Simulation summary

crystal & symmetry & system & expt. & theory & remark & result \\
\hline
C11b molybdenum disilicide (100) & - & film 6.4 angstroms in thickness & - & DFT (PBEsol) & - & density of states within about 0.2 eV of the Fermi level 0.696 states/eV per atom \\
Ti2N2O & Cmc21 & - & - & DFT (PBE) & - & formation energy -1.9 eV per atom \\
K3Cl2Br & Immm & (001) surface, 6.9 Å film & - & PBE+D3(BJ) & - & electron affinity 0.8 eV \\
Si2CGe & Pmn21 & - & - & DFT (PBEsol) & - & formation energy 0.1 eV per atom \\
Nb4C3 & R3m & - & - & MACE-MPA-0 (machine-learned potential) & - & volume 13 Å³ per atom \\
Ca$_{6}$N$_{2}$BiSb & Fm$\bar{3}$m & - & - & DFT (PBE) & - & volume 23 Å³ per atom \\
YScAlN$_{3}$ & P3m1 & - & - & PET-OMat-S (machine-learned potential) & - & lowest optical phonon at the zone centre (negative if imaginary) 139.1 cm⁻¹ \\
hafnium phosphide (001) & Fm$\bar{3}$m & film 10.5 angstroms in thickness & - & DFT (PBEsol) & - & density of states within about 0.2 eV of the Fermi level 0.582 states/eV per atom \\
L12 hafnium trialuminide (111) & Pm$\bar{3}$m & film 16.4 angstroms in thickness & bulk HfAl3 (I4/mmm): band gap 0 eV (metallic, no gap) & DFT (PBEsol) & - & calculated band gap 0.0 eV \\
defect chalcopyrite mercury gallium selenide & I$\bar{4}$ & substitutional Bi impurity at the Se site, Bi doping level: 25% & - & DFT-LDA & - & calculated gap between filled and empty levels 0.000 eV \\
In3GaAlP5 & Imm2 & - & - & r2SCAN meta-GGA & - & calculated smallest direct gap 1.621 eV \\
MnNbAs$_{2}$ & - & slab cut parallel to the (10$\bar{1}$0) plane, ≈9-Å-thick layer & - & DFT (PBE) & - & magnetic moment 0.9 μB per atom \\
ordered Sn$_{0.75}$Si$_{0.25}$S$_{2}$ & C2/m & 2D form, 1-layer slab & - & PBE+D3(BJ) & - & electron affinity 5.4 eV \\
ThAlPt$_{2}$ & Cmcm & - & - & r2SCAN meta-GGA & doubtful: the cell and its end members may not have kept one structure & energy of mixing from ThPt3 and ThAl3 in the P63/mmc structure -213.8 meV/atom \\
WGeSi (110) & I4mm & film 11.6 angstroms in thickness & - & r2SCAN+D3(BJ)-ATM & - & density of states at the Fermi level 0.604 states/eV per atom \\
Sn2Si3Ge5 & Cm & neutral Ge vacancy (site 4 of 5), 30-atom cell, from the pure elements & - & optB86b-vdW & doubtful: it includes the strain energy of another functional's geometry & formation energy 2.3 eV \\